[LDA] triclinic ordered Sn0.375Si0.625 (#1), point defect Al_{Si} (site 4 of 5), 1 in 20: DOS within ~0.4 eV of E_F = 0.148 states/eV per atom
[PBE] CuAl (P4/mmm), (110) surface, 10.3 Å film: nearest-neighbor distance averaged over all atoms = 2.597 angstrom, z_max − z_min of the slab's atomic positions = 8.180 angstrom, shortest interatomic distance = 2.549 angstrom